{"compound": "Ni₅Ta", "space_group": "P6̄2m", "method": "MS-B86bl", "calculated energy band gap [eV]": 0.00}
{"compound": "Y2Pt2In", "space_group": "P4/mbm", "system": "-1.5% biaxial strain in the (001) plane", "method": "HLE17", "calculated energy band gap [eV]": 0.00}
{"compound": "common salt", "space_group": "R3m", "system": "+3% equibiaxial strain in (112̄0), other strain components zero", "method": "PBEsol+D3", "directionally averaged hole effective mass (harmonic mean) [m_0]": 2.391}
{"compound": "Al₅Cu₂Ag", "space_group": "Cm", "method": "SOGGA", "calculated energy band gap [eV]": 0.00}
{"compound": "Cr₂La₂C₃", "space_group": "C2/m", "method": "PET-OMat-S (machine-learned potential)", "Voigt–Reuss–Hill shear modulus [GPa]": 35.00, "Hill-averaged Young's modulus [GPa]": 94.28, "Hill-averaged Poisson ratio": 0.347, "v_L (polycrystal) [km/s]": 4.725, "isotropic aggregate V_S [km/s]": 2.288, "elastic Debye temperature θ_D [K]": 311.6}
{"compound": "Au₃Pd₄Cr", "space_group": "I4/mmm", "system": "ferromagnetically ordered", "method": "r2SCAN-L", "total magnetic moment per atom [μB/atom]": 0.46}
{"compound": "Sc2SbSe", "space_group": "R-3m", "system": "-1.2% biaxial strain in the (11-20) plane", "method": "HSE06", "mean density of states in a window of roughly ±0.2 eV centred on E_F [states/eV per atom]": 0.380, "average Fermi velocity [10⁵ m/s]": 6.125, "total energy per atom referenced to zero strain [meV/atom]": 3.158, "average in-plane stress (tensile positive) [GPa]": -1.923}
{"compound": "AgAlTe2", "space_group": "I-42d", "method": "HSE06", "calculated E_g^dir [eV]": 2.074, "experiment": "band gap 2.27 eV (chalcopyrite, direct)"}
{"compound": "Zn₂NiIr₂OsTa₂", "space_group": "C222", "system": "under 5 GPa", "method": "MACE-MPA-0 (machine-learned potential)", "V/N [A^3/atom]": 14.4}
{"compound": "TiSnTaTe6", "space_group": "P3m1", "method": "rVV10", "mean density of states in a window of roughly ±0.2 eV centred on E_F [states/eV per atom]": 0.739}
{"compound": "CuPt₄Ni₃", "space_group": "P4/mmm", "system": "under uniaxial strain of +2% in the [001] direction", "method": "PET-OMat-S (machine-learned potential)", "V/N [A^3/atom]": 13.5}
{"compound": "TlMg₅Ag₄", "space_group": "P4/mmm", "system": "+4.5% equibiaxial strain in (001)", "method": "r2SCAN", "remark": "doubtful", "extinction coefficient at 589 nm": 4.721}
{"compound": "PtNi₃Ti₃Sb₄", "space_group": "Cm", "method": "r2SCAN", "theoretical density [g/cm3]": 7.939, "avg. NN distance r_NN [Å]": 2.521, "cell parameter a [Å]": 8.416, "b [Å]": 8.460, "c lattice constant [Å]": 7.194, "β (conventional cell) [°]": 125.1}
{"compound": "C₂₄H₁₆S₂", "space_group": "P2₁/c", "system": "under 1 GPa", "method": "r2SCAN+D3(BJ)", "directionally averaged hole effective mass (harmonic mean) [m_0]": 2.506}
{"compound": "ordered Ga₀.₅Al₀.₅BAs₂", "space_group": "Imm2", "method": "PBEsol", "heat of formation [eV atom⁻¹]": 0.03}
{"compound": "ordered Hf₀.₅Ti₀.₅CrN", "space_group": "Pm", "method": "SevenNet-l3i5 (machine-learned potential)", "remark": "without LO-TO splitting", "highest-frequency Γ mode without LO–TO splitting [cm^-1]": 517}
{"compound": "Sr2ZrPbO6", "space_group": "R3", "method": "r2SCAN", "remark": "doubtful", "conduction-band effective mass [m_0]": 0.47}
{"compound": "scheelite strontium tungsten oxide", "system": "under uniaxial strain of -1.5% in the [110] direction", "method": "HSE06", "V/N [A^3/atom]": 14.8}
{"compound": "ZrCaN₂", "space_group": "P4/nmm", "method": "SCAN", "remark": "doubtful: it includes the strain energy of another functional's geometry", "heat of formation [eV atom⁻¹]": -1.58}
{"compound": "Al₃BAs₃Sb", "space_group": "Amm2", "method": "r2SCANh", "calculated E_g^dir [eV]": 1.491}
{"compound": "In₄PtIrBa₂", "space_group": "Amm2", "method": "PET-OMat-S (machine-learned potential)", "frequency of the lowest Γ-point optical mode (negative values denote imaginary frequencies) [cm^-1]": 46.68}
{"compound": "ZnSnPbSe₃", "space_group": "I4mm", "system": "under 3 GPa", "method": "PBEsol", "V/N [A^3/atom]": 23.7}
{"compound": "CoPd3Ni4", "space_group": "I4/mmm", "method": "EAM (force field)", "remark": "without LO-TO splitting", "highest-frequency Γ mode without LO–TO splitting [cm^-1]": 266}
{"compound": "Hf₅S₄", "space_group": "I4/m", "method": "r2SCAN+SOC", "remark": "doubtful", "mean density of states in a window of roughly ±0.2 eV centred on E_F [states/eV per atom]": 0.434}